Computed values

Task: estimate the rev-vdW-DF2 result for rhombohedral silicon sesquitelluride (No. 166) (lattice fixed to that of Ge2Te3).
Answer: density of electronic states g(E) within roughly 0.2 eV on either side of the Fermi level 0.508 states/eV per atom

Task: estimate the HSE06 result for tetragonal HfTiSi (No. 129) (+2.4% [110] uniaxial strain, lateral dimensions fixed).
Answer: density of electronic states g(E) within roughly 0.2 eV on either side of the Fermi level 0.578 states/eV per atom, E_strained − E_unstrained 7.041 meV per atom and σ (uniaxial, tension positive) 5.463 GPa